clean In₂O₃(111) slab with the bixbyite structure, top In atom (originally bonded to 5 O) carrying 2 tfac (the surface has 2 H on its O atoms; tfac = trifluoroacetylacetonate), 1.78 nm² surface cell | r2SCAN+rVV10 (remark: a state may be metastable) | Bader charge of the In atom: 2.01 e | total Bader charge of the ligands: -1.55 e | displacement of the In atom away from the surface: 0.44 angstrom | minimum In-surface bond length: 2.08 angstrom | number of remaining In–surface bonds: 4